Relaxed structures from a DFT study of randomly placed Zn atoms on Si sites in TiSi2 (Fddd); 11.9 per 100 lattice sites, or 18% of the Si sites

They can include metastable forms, forms that only their symmetry keeps from distorting, and reference structures, such as a clean host or a free molecule. Many lattices were held, and may come from another functional. Learned potentials proposed many of the starting structures, and made any amorphous part.

A periodic cell (115 Si, 70 Ti and 25 Zn atoms), relaxed in PBEsol with the lattice free:
210
Lattice="-4.8096 -12.3095 4.2948 4.8176 4.1172 12.9344 -12.0147 8.2076 4.3091" pbc="T T T"
Si -1.217 -0.724 2.123
Si -3.582 0.746 2.141
Si -1.272 -3.425 2.186
Ti -3.627 -2.005 2.152
Ti 0.006 0.005 4.159
Ti -7.191 4.115 4.247
Si -4.793 -10.97 4.291
Ti -4.8 -8.202 4.318
Si -2.405 -6.819 4.296
Si -4.83 -5.46 4.336
Ti -7.228 -4.166 4.279
Si -4.862 -2.739 4.289
Zn -7.226 -1.324 4.288
Si -2.399 -1.311 4.288
Ti -4.775 0.011 4.265
Si -7.172 1.4 4.31
Si -2.399 1.389 4.258
Si -9.607 2.783 4.276
Si -4.765 2.753 4.303
Zn -9.637 5.487 4.32
Ti -2.41 -4.078 4.389
Ti -5.942 -10.274 6.442
Si -10.755 -7.509 6.432
Ti -8.421 -6.102 6.426
Si -10.823 -4.805 6.445
Si -8.397 -3.376 6.412
Ti -1.309 -2.102 6.447
Zn -13.202 -0.703 6.427
Si -3.594 -0.671 6.411
Si -6.052 0.653 6.39
Zn -1.115 0.684 6.406
Ti -8.489 1.989 6.378
Ti -6.051 6.135 6.382
Si -8.418 7.432 6.431
Zn -8.366 -8.875 6.47
Si -3.55 -8.878 6.462
Si -6.05 -7.538 6.484
Ti -3.644 -6.135 6.465
Si -6.028 -4.821 6.454
Si -1.194 -4.805 6.478
Si -3.664 -3.399 6.477
Ti -10.78 -2.067 6.459
Ti -6.011 -2.058 6.5
Si -8.431 -0.728 6.457
Si -10.872 0.678 6.464
Ti -3.571 2.047 6.456
Ti -13.158 2.092 6.517
Ti 1.274 2.062 6.472
Zn -5.993 3.344 6.468
Si -10.788 3.407 6.471
Si -1.127 3.425 6.521
Si -8.31 4.705 6.502
Si -3.651 4.795 6.511
Ti -10.821 6.115 6.568
Ti -9.632 -4.096 8.523
Ti -7.197 -0.072 8.541
Si -4.939 1.407 8.526
Si -4.799 -9.568 8.646
Si -9.583 -6.857 8.592
Si -4.806 -6.883 8.609
Si -12.066 -5.47 8.561
Si -7.215 -5.453 8.572
Si -2.41 -5.531 8.647
Ti -4.828 -4.119 8.619
Ti -0.027 -4.143 8.632
Ti -14.364 -4.035 8.581
Si -7.234 -2.801 8.63
Si -2.436 -2.807 8.589
Si -12.006 -2.716 8.589
Si -0.061 -1.406 8.6
Si -14.393 -1.291 8.648
Si -9.6 -1.318 8.61
Si -4.809 -1.322 8.587
Ti -11.976 0.023 8.615
Ti -2.415 -0.035 8.556
Si 0.02 1.308 8.63
Si -9.602 1.36 8.584
Si -2.366 2.689 8.624
Si 2.453 2.758 8.617
Ti -9.617 4.124 8.596
Si -7.127 5.428 8.61
Si -12.039 5.49 8.648
Si -2.441 5.503 8.626
Si -9.591 6.829 8.612
Ti -2.411 -8.261 8.656
Ti -7.177 -8.196 8.71
Zn -7.303 2.68 8.675
Si -12.017 2.769 8.659
Ti -4.736 4.061 8.708
Ti 0 4.086 8.702
Zn -8.421 -4.78 10.742
Si -10.749 -3.457 10.735
Si -15.604 -3.45 10.692
Ti 1.154 -2.052 10.72
Ti -3.645 -2.041 10.681
Si -1.274 -0.669 10.742
Zn -8.347 0.802 10.744
Zn -3.576 0.751 10.713
Zn -10.886 7.465 10.708
Si -8.427 8.874 10.713
Zn -3.607 -7.45 10.817
Ti -6.032 -6.143 10.765
Ti -1.192 -6.146 10.81
Si -3.577 -4.745 10.797
Si -6.044 -3.403 10.752
Zn -1.237 -3.362 10.808
Ti -13.204 -2.125 10.758
Ti -8.406 -1.999 10.769
Si -10.82 -0.662 10.754
Si -6.002 -0.628 10.751
Zn -13.237 0.694 10.787
Si 1.273 0.661 10.779
Ti -10.833 2.067 10.779
Ti -5.948 2.126 10.832
Ti -1.132 2.08 10.787
Si -3.539 3.406 10.798
Si 1.233 3.409 10.802
Si -8.466 3.458 10.839
Si -5.964 4.828 10.79
Si -1.173 4.834 10.78
Zn -10.829 4.866 10.791
Ti -8.346 6.145 10.755
Ti -3.555 6.152 10.836
Si -6.009 7.534 10.807
Zn -9.617 -5.483 12.932
Si -4.764 -5.481 12.908
Si 0.01 -5.43 12.932
Ti -12.018 -4.104 12.871
Si -14.427 -2.804 12.901
Si -9.577 -2.808 12.879
Zn -4.785 -2.732 12.916
Si -2.461 -1.37 12.882
Si -12.022 -1.333 12.888
Si -7.149 -1.312 12.924
Ti -9.594 -0.052 12.899
Ti -4.799 0.073 12.907
Ti -0.06 0.051 12.851
Si -12.015 1.307 12.949
Si -7.209 1.378 12.94
Si -2.396 1.365 12.919
Si -9.626 2.704 12.929
Si 0.002 2.792 12.944
Ti -7.187 4.126 12.947
Ti -2.353 4.134 12.879
Ti 2.404 4.117 12.937
Si -9.611 5.514 12.924
Si -4.774 5.479 12.945
Si 0.038 5.492 12.948
Si -7.179 6.868 12.886
Ti -9.651 8.207 12.879
Ti -4.771 8.216 12.94
Zn -7.23 9.556 12.911
Si -2.385 -6.865 12.983
Ti -7.159 -4.082 12.972
Ti -2.385 -4.115 13.006
Si 0.066 -2.67 12.985
Si 2.443 1.368 12.966
Si -4.767 2.777 12.955
Si -2.392 6.856 12.964
Ti -10.79 -2.079 14.982
Ti -3.584 2.011 15.034
Zn -8.351 7.579 15.033
Si -1.179 -7.484 15.123
Ti -3.581 -6.132 15.094
Si -5.971 -4.796 15.069
Si -1.182 -4.776 15.117
Si -8.421 -3.409 15.062
Si -3.609 -3.387 15.102
Si 1.28 -3.381 15.093
Ti -6.037 -2.084 15.119
Ti -1.24 -2.039 15.095
Si -13.157 -0.667 15.112
Si -3.672 -0.695 15.056
Zn 1.157 -0.654 15.116
Si -8.408 -0.62 15.088
Zn -10.786 0.717 15.098
Zn -6.032 0.733 15.113
Si -1.194 0.716 15.072
Ti -8.41 2.143 15.087
Si -10.855 3.44 15.081
Si -5.936 3.441 15.096
Si -1.236 3.457 15.057
Zn -3.56 4.777 15.113
Si -8.425 4.87 15.062
Ti -5.999 6.162 15.09
Ti -1.163 6.199 15.087
Si -3.609 7.529 15.093
Si -6.05 8.907 15.107
Ti -8.445 10.328 15.112
Si -2.384 -5.441 17.239
Ti -4.818 -4.091 17.197
Si -7.206 -2.772 17.222
Si -9.691 -1.343 17.191
Si -4.83 -1.321 17.214
Si -4.749 1.415 17.242
Si -7.155 2.72 17.197
Ti -9.624 4.104 17.168
Si -7.279 5.506 17.232
Zn -9.63 6.884 17.229
Si -2.414 -2.783 17.252
Ti -7.239 -0.034 17.291
Ti -12.025 0.058 17.308
Si -9.592 1.378 17.268
Ti -4.851 4.174 17.301
Ti -7.197 8.203 17.335
Zn -7.116 10.973 17.273
Ti -8.381 -2.019 19.303
Si -10.791 -0.71 19.38
Si -8.4 0.76 19.374
Ti -10.82 2.084 19.41

A periodic cell (115 Si, 70 Ti and 25 Zn atoms), relaxed in PBEsol with the lattice free:
210
Lattice="-12.0266 -4.1164 -0.0291 2.3988 -12.2704 8.5947 -2.3735 8.2299 12.9568" pbc="T T T"
Zn -5.997 -3.419 2.041
Ti -3.547 -2.006 2.021
Ti -10.756 -6.13 2.142
Si -8.402 -4.77 2.142
Zn -1.167 -3.267 2.092
Si -1.058 -0.578 2.141
Zn -10.791 -3.285 2.186
Ti -8.363 -2.043 2.182
Si -5.98 -0.744 2.176
Ti -2.383 -4.221 4.171
Zn -4.773 -2.773 4.242
Ti -9.622 -8.21 4.289
Si -7.244 -6.863 4.313
Si -9.63 -5.428 4.305
Si -4.821 -5.43 4.257
Si 0.011 -5.421 4.29
Ti -7.248 -4.123 4.337
Zn -2.395 -1.48 4.318
Si -12.005 -1.416 4.337
Si -7.139 -1.409 4.296
Ti -4.828 0.003 4.345
Ti -4.889 -8.163 4.401
Si -2.411 -6.905 4.351
Ti -12.01 -4.115 4.386
Si -9.594 -2.734 4.359
Si -0.042 -2.738 4.363
Si -2.407 1.241 4.372
Zn -8.387 -11.636 6.371
Ti -10.798 -10.265 6.409
Si 1.216 -8.899 6.392
Si -10.855 -7.519 6.444
Si -1.228 -7.487 6.423
Ti -3.671 -6.166 6.443
Ti -5.979 -10.208 6.473
Ti -1.189 -10.215 6.511
Si -8.404 -8.935 6.453
Si -3.626 -8.917 6.488
Si -6.054 -7.462 6.49
Ti -8.417 -6.127 6.457
Si -10.783 -4.798 6.494
Zn -1.209 -4.773 6.457
Si -5.956 -4.696 6.457
Si -8.39 -3.379 6.465
Zn -3.459 -3.413 6.469
Ti -10.774 -2.036 6.507
Ti -6.003 -2.008 6.472
Si -8.359 -0.716 6.508
Si -3.616 -0.721 6.517
Si -10.848 0.69 6.509
Si -6.008 0.733 6.483
Si -1.185 0.79 6.494
Ti -3.632 2.039 6.477
Ti -1.114 -1.952 6.586
Zn -1.254 3.517 6.563
Zn -9.599 -14.978 8.55
Zn -2.52 -13.656 8.526
Zn -7.335 -13.623 8.512
Ti -9.779 -12.234 8.505
Si -0.068 -6.776 8.525
Ti -4.859 -12.269 8.608
Zn -7.294 -11.017 8.64
Si -2.407 -10.932 8.639
Si -9.602 -9.564 8.606
Si -4.85 -9.55 8.635
Si 0.005 -9.494 8.615
Ti -7.225 -8.187 8.613
Ti -2.437 -8.172 8.59
Si -9.613 -6.838 8.602
Si -4.832 -6.842 8.611
Si -7.207 -5.402 8.587
Si -2.466 -5.397 8.578
Ti -9.631 -4.083 8.62
Si -12.004 -2.717 8.603
Zn -7.214 -2.726 8.639
Si -4.813 -1.359 8.637
Si -9.533 -1.345 8.646
Ti -2.36 0.01 8.584
Ti -7.199 0.058 8.637
Si -4.818 1.324 8.607
Si -9.594 1.358 8.642
Si -7.202 2.776 8.598
Ti 0.045 -12.221 8.657
Si -12.008 -5.406 8.673
Ti -4.809 -4.084 8.663
Ti 0.026 -4.029 8.67
Si -2.381 -2.714 8.675
Ti -11.92 -0.009 8.716
Si -2.45 2.699 8.694
Ti -4.847 4.051 8.66
Si -10.814 -8.864 10.738
Si -1.232 -8.844 10.707
Si -8.411 -7.449 10.746
Ti -6.015 -6.12 10.746
Ti -1.271 -6.113 10.672
Si -8.384 -4.754 10.734
Si -5.979 -0.655 10.749
Si -8.42 3.411 10.728
Si -5.997 4.866 10.731
Zn -8.533 -12.899 10.774
Si -6.072 -11.632 10.816
Si -1.228 -11.6 10.78
Ti -8.416 -10.171 10.843
Ti -3.625 -10.244 10.775
Si -6.026 -8.916 10.761
Si -3.623 -7.476 10.753
Zn 1.17 -7.357 10.768
Ti -10.803 -6.123 10.766
Si -3.617 -4.788 10.771
Si -10.796 -3.367 10.767
Si -6.014 -3.36 10.785
Si -1.19 -3.392 10.803
Ti -8.413 -2.016 10.836
Ti -3.588 -2.047 10.793
Si -10.759 -0.68 10.831
Si -1.252 -0.589 10.811
Si -13.15 0.747 10.806
Si -8.389 0.742 10.809
Zn -3.594 0.767 10.762
Ti -10.781 2.086 10.8
Ti -6.03 2.117 10.768
Ti -1.093 2.144 10.76
Si -3.559 3.453 10.785
Ti -3.526 6.157 10.809
Ti 1.074 -10.178 10.854
Ti -0.029 -8.326 12.841
Ti -7.154 4.065 12.801
Si -9.613 5.514 12.833
Si -4.861 5.549 12.823
Si -4.824 -10.94 12.919
Si -7.192 -9.528 12.948
Si -2.42 -9.506 12.912
Ti -9.569 -8.182 12.901
Ti -4.811 -8.19 12.899
Si -7.184 -6.844 12.892
Si -2.369 -6.828 12.858
Zn 0.022 -5.544 12.888
Si -9.597 -5.432 12.88
Si -4.802 -5.448 12.891
Ti -11.989 -4.095 12.892
Ti -7.206 -4.081 12.897
Ti -2.42 -4.073 12.919
Si -4.797 -2.764 12.882
Si 0.013 -2.766 12.915
Si -9.614 -2.743 12.93
Si -7.198 -1.3 12.928
Si -2.402 -1.287 12.927
Ti -4.84 -0.043 12.928
Si -7.176 1.347 12.933
Si -11.971 1.359 12.94
Si -4.72 2.68 12.924
Si -9.562 2.806 12.948
Ti -11.924 4.094 12.871
Ti -2.349 4.173 12.893
Ti -7.184 -12.277 13.009
Si -9.633 -10.957 12.956
Si -12.044 -1.343 12.952
Ti -9.58 0.009 12.972
Zn -2.37 1.385 12.957
Si -2.345 6.906 12.969
Si -3.569 -8.831 15.045
Si -10.806 -7.47 15.01
Si -5.99 -7.474 15.046
Zn -1.159 -7.427 15.02
Ti -8.4 -6.124 15.012
Ti -3.609 -6.105 15.031
Si -10.807 -4.777 15.004
Si -6.016 -4.781 15.028
Si -8.388 -3.354 15.012
Ti -5.973 -2.09 14.96
Si -6.037 3.485 15.014
Ti -5.997 -10.228 15.076
Ti -10.696 -10.136 15.082
Si -8.381 -8.889 15.073
Si -1.141 -4.792 15.066
Si -3.587 -3.36 15.06
Ti -10.79 -2.009 15.071
Ti -1.191 -2.028 15.059
Si -8.327 -0.687 15.133
Si -13.26 -0.642 15.076
Si -3.613 -0.634 15.06
Si -10.79 0.727 15.109
Zn -6.008 0.717 15.146
Si -1.171 0.756 15.101
Ti -8.43 2.043 15.096
Ti -3.6 2.097 15.169
Si -9.586 -6.824 17.129
Si -2.254 -5.517 17.133
Si -12.018 -5.382 17.142
Si -7.225 -5.39 17.137
Ti -9.609 -4.101 17.095
Ti -4.789 -4.127 17.139
Ti -7.193 -8.139 17.196
Zn 0.085 -6.899 17.241
Si -4.768 -6.809 17.174
Ti 0.042 -4.011 17.212
Si -12.005 -2.735 17.173
Zn -7.161 -2.703 17.214
Si -2.461 -2.704 17.231
Zn -4.857 -1.341 17.228
Ti -2.374 0.034 17.232
Si -9.613 -9.539 17.265
Si -9.565 -1.376 17.256
Ti -10.83 -6.166 19.191
Ti -6.06 -6.133 19.228
Si -8.422 -7.412 19.325
Zn -3.51 -4.768 19.337
Si -8.408 -4.669 19.276
Si -1.228 -3.372 19.341
Si -10.817 -8.856 19.359
Si -5.856 -3.439 19.45

A periodic cell (115 Si, 70 Ti and 25 Zn atoms), relaxed in PBEsol with the lattice free:
210
Lattice="-12 -0.0011 -4.3126 -2.4136 -12.3316 8.6603 -2.3957 8.1744 12.928" pbc="T T T"
Ti -10.796 -2.073 -2.099
Si -8.431 -0.722 -2.074
Si -10.92 0.665 -2.094
Ti -2.424 0.004 -0.075
Zn -11.986 -5.488 0.019
Si -12.042 -2.788 0.028
Si -4.801 -1.322 0.034
Ti -7.206 0.017 0.016
Si -9.666 1.345 0.031
Ti -9.58 -4.084 0.055
Si -7.224 -2.727 0.055
Si -9.623 -1.34 0.058
Ti -12.014 -0.056 0.104
Ti -6.039 2.031 2.003
Si -13.182 -7.497 2.127
Si -8.428 0.733 2.147
Si -3.566 0.682 2.136
Ti -10.725 -6.229 2.226
Zn -13.291 -4.785 2.16
Si -8.395 -4.844 2.202
Si -10.895 -3.509 2.164
Si -6.024 -3.368 2.177
Ti -8.427 -2.062 2.191
Ti -3.648 -2.069 2.181
Ti -13.184 -2.021 2.191
Si -10.823 -0.682 2.23
Si -6.025 -0.674 2.174
Zn -1.237 -0.695 2.179
Si -13.247 0.764 2.163
Ti -10.795 2.051 2.233
Ti -9.665 -8.244 4.187
Ti -2.472 -4.102 4.192
Si -12.021 -9.624 4.275
Si -12.009 -6.877 4.254
Zn -7.201 -6.89 4.315
Si -9.541 -5.499 4.341
Si -4.857 -5.464 4.329
Ti -7.209 -4.06 4.319
Si -9.62 -2.787 4.332
Si -4.819 -2.771 4.296
Si -7.219 -1.298 4.3
Ti -9.619 -0.038 4.349
Ti -4.774 -0.021 4.312
Zn -7.201 1.438 4.301
Si -2.411 1.42 4.27
Zn -4.864 2.766 4.312
Ti -11.978 -4.142 4.374
Si -12.011 -1.391 4.352
Si -2.419 -1.375 4.362
Zn -12.076 1.279 4.371
Ti -11.952 4.058 4.42
Si -9.6 2.672 4.465
Ti -13.162 -6.226 6.348
Ti -5.973 -10.334 6.436
Si -13.238 -8.944 6.368
Zn -8.407 -8.933 6.397
Si -10.743 -7.55 6.395
Ti -3.66 -6.273 6.449
Zn -3.587 -3.448 6.448
Ti -6.024 -2.041 6.402
Si -8.436 -11.658 6.475
Ti -10.891 -10.321 6.475
Si -3.613 -8.982 6.472
Si -6.078 -7.585 6.491
Ti -8.405 -6.12 6.548
Si -10.79 -4.842 6.469
Si -5.995 -4.785 6.471
Si -13.239 -3.49 6.501
Si -8.399 -3.375 6.465
Ti -10.809 -2.08 6.492
Si -3.623 -0.765 6.471
Si -13.184 -0.706 6.467
Si -8.388 -0.699 6.489
Si -10.821 0.681 6.543
Si -5.986 0.721 6.489
Ti -3.62 1.966 6.479
Si -10.79 3.308 6.53
Si -1.254 3.466 6.528
Ti -13.225 2.011 6.564
Ti -8.404 2.026 6.603
Si -6.004 3.398 6.565
Si -13.171 4.692 6.584
Si -8.416 4.8 6.592
Ti -10.823 5.993 6.566
Ti -11.972 -8.289 8.441
Si -14.371 -6.774 8.457
Si -2.452 -11.021 8.622
Si -7.198 -10.922 8.589
Zn -14.377 -9.59 8.647
Si -9.607 -9.573 8.554
Si -4.833 -9.575 8.574
Ti -7.246 -8.206 8.644
Ti -2.408 -8.246 8.569
Si -9.648 -6.898 8.621
Si -4.836 -6.887 8.64
Zn -12.017 -5.533 8.612
Si -7.178 -5.453 8.649
Si -2.449 -5.491 8.594
Ti -9.58 -4.152 8.622
Ti -4.816 -4.16 8.64
Si -11.993 -2.845 8.628
Zn -7.176 -2.757 8.648
Si -14.396 -1.374 8.628
Si -9.539 -1.42 8.629
Si -4.844 -1.439 8.605
Ti -2.456 -0.094 8.635
Ti -7.202 0.043 8.632
Si -14.402 6.816 8.639
Ti -14.409 -4.091 8.701
Si -2.402 -2.847 8.664
Ti -12.011 -0.1 8.657
Si -14.37 1.334 8.668
Si -9.679 1.333 8.674
Si -4.768 1.346 8.66
Zn -12.011 2.723 8.714
Zn -2.394 2.74 8.667
Si -7.199 2.76 8.686
Ti -14.44 4.073 8.682
Ti -9.576 4.055 8.692
Si -11.984 5.444 8.71
Zn -2.273 5.434 8.656
Si -7.247 5.471 8.672
Zn -9.614 6.888 8.678
Ti -4.87 4.075 8.755
Ti -3.626 -10.236 10.729
Si -3.614 -7.55 10.728
Zn -13.131 -7.548 10.678
Si -6.009 7.453 10.742
Zn -5.996 -8.951 10.789
Zn -10.842 -8.846 10.823
Ti -6.021 -6.16 10.795
Ti -10.686 -6.093 10.801
Si -13.136 -4.83 10.769
Si -8.355 -4.793 10.791
Zn -3.559 -4.841 10.799
Si -10.755 -3.399 10.751
Si -5.946 -3.432 10.825
Ti -13.192 -2.078 10.767
Ti -8.4 -2.054 10.838
Ti -3.592 -2.025 10.786
Si -6.011 -0.75 10.769
Si -10.785 -0.737 10.77
Si -13.199 0.718 10.798
Si -8.395 0.682 10.769
Si -3.587 0.711 10.789
Ti -6.008 2.022 10.8
Si -13.197 3.378 10.822
Si -8.409 3.361 10.832
Si -3.59 3.37 10.841
Si -10.807 4.76 10.81
Si -6.027 4.786 10.846
Ti -3.631 6.104 10.839
Si -8.4 -7.586 10.857
Ti -10.774 2.004 10.873
Ti -8.397 6.118 10.873
Ti -4.709 -8.158 12.943
Si -7.193 -6.897 12.939
Zn -14.313 -5.536 12.939
Si -4.807 -5.456 12.947
Ti -11.907 -4.081 12.873
Si -14.373 -2.877 12.918
Si -4.78 -2.787 12.934
Si -11.996 -1.386 12.925
Si -7.179 -1.37 12.949
Ti -14.402 -0.103 12.921
Ti -9.612 -0.011 12.86
Ti -4.792 -0.014 12.934
Si -7.207 1.29 12.94
Si -4.816 2.737 12.929
Zn -12.002 -6.856 12.993
Si -9.601 -5.431 12.988
Ti -7.18 -4.121 12.971
Si -9.556 -2.74 12.965
Si -12.034 1.324 12.962
Si -9.611 2.734 12.961
Ti -7.228 4.083 12.962
Si -4.801 5.446 12.988
Ti -9.624 -8.119 13.092
Ti -3.531 -6.203 14.961
Si -13.225 -0.826 15.041
Si -10.734 0.612 15.037
Ti -3.648 2.015 15.049
Ti -8.382 2.08 15.042
Zn -6.083 -7.637 15.123
Ti -8.444 -6.17 15.149
Si -5.977 -4.914 15.102
Si -10.888 -4.833 15.094
Zn -13.25 -3.587 15.118
Si -3.581 -3.457 15.138
Si -8.388 -3.418 15.105
Ti -15.639 -2.121 15.066
Ti -10.816 -2.119 15.088
Ti -5.957 -2.122 15.094
Zn -8.387 -0.7 15.101
Si -3.605 -0.738 15.078
Si -6.048 0.633 15.092
Si -6.034 3.349 15.061
Si -3.589 4.768 15.114
Si -15.592 -4.897 15.164
Ti -9.566 -4.141 17.244
Si -7.194 -2.774 17.213
Si -9.578 -1.385 17.218
Si -4.773 -1.401 17.229
Si -4.746 1.353 17.247
Si -7.132 -5.569 17.272
Ti -4.806 -4.156 17.254
Si -11.984 -2.774 17.299
Ti -7.128 -0.036 17.312
Ti -14.486 -4.156 17.387
Si -6.005 -3.486 19.385
